First-principles data

| formula | system | method | remark | result |
|---|---|---|---|---|
| the reaction Si2H6* → SiH3SiH2* + H* on Mo(110) precovered with 8.0 O per nm² | 1.12 nm² cell | rev-vdW-DF2 | this method missed its lab check on clean surfaces' barriers; the layer rearranges into a higher form than its reference, and a lower one may exist; an adsorbate has partly split | E<sub>TS</sub> − E(separately adsorbed products) 0.32 eV |
| SiH<sub>2</sub>I<sub>2</sub>* → SiHI<sub>2</sub>* + H* on O-precovered, Si-terminated tetragonal MoSi<sub>2</sub>(112) (12.1 O/nm²) | 1.24 nm² of surface per periodic cell | RPBE//rev-vdW-DF2 | the surface itself rearranges; the layer has a lower arrangement that the search missed; may include a further rebuilding of the surface | E<sub>TS</sub> − E(separately adsorbed products) 1.54 eV |
| NH<sub>3</sub>* + Cl* → NH<sub>2</sub>* + HCl* over Rh(111) at an Cl precoverage of 4.0 per nm² | 1.01 nm² of surface per periodic cell | optB88-vdW//rev-vdW-DF2 | the same calculation in rev-vdW-DF2 missed its lab check on clean surfaces' barriers; an adsorbed state may be short-lived; only an estimate, as no saddle converged | E<sub>TS</sub> − E(separately adsorbed products) 0.23 eV |
| formation of 2 H* from H<sub>2</sub>* on Ir(111) carrying 2.5 EtCp groups/nm² | 1.61 nm² of surface per periodic cell | rev-vdW-DF2 | this method missed its lab check on clean surfaces' barriers; the saddle is mainly another motion than the bond's breaking | E<sub>TS</sub> − E(separately adsorbed products) 1.19 eV; TS energy vs. gas-phase reactant 0.34 eV |